La-Pt compound LaPt (Cmcm)
functional: phonons alone in PBEsol, at 300 K
mean free path of electrons at 300 K: 7.5 nm

lanthanum copper silicide (LaCu2Si2) (I4/mmm)
functional: phonons alone in PBEsol, at 300 K
mean free path of electrons at 300 K: 13.2 nm

thorium gold germanide (ThAuGe) (P3m1)
functional: phonons alone in PBEsol, at 300 K
mean free path of electrons at 300 K: 3.6 nm

titanium monosilicide (Cmcm)
functional: phonons alone in PBEsol, at 300 K
mean free path of electrons at 300 K: 16.0 nm

YAl2Ge2 (P-3m1)
functional: phonons alone in PBEsol, at 300 K
mean free path of electrons at 300 K: 10.8 nm

Ca-Mg-Ga compound CaMg2Ga2 (I4/mmm)
functional: phonons alone in PBEsol, at 300 K
mean free path of electrons at 300 K: 8.6 nm

PdAlO2 (R-3m)
functional: phonons alone in PBEsol, at 300 K
mean free path of electrons at 300 K: 62.5 nm

NaZn4SnAs2 (R-3m)
functional: phonons alone in PBEsol, at 300 K
mean free path of electrons at 300 K: 7.7 nm

ZrGeAs (P4/nmm)
functional: phonons alone in PBEsol, at 300 K
mean free path of electrons at 300 K: 8.8 nm

gamma titanium aluminide
functional: phonons alone in PBEsol, at 300 K
mean free path of electrons at 300 K: 5.3 nm

technetium nitride (Tc3N) (P-6m2)
functional: phonons alone in PBEsol, at 300 K
mean free path of electrons at 300 K: 6.0 nm

Zr3TaCN3 (P4/mmm)
functional: phonons alone in PBEsol, at 300 K
mean free path of electrons at 300 K: 5.2 nm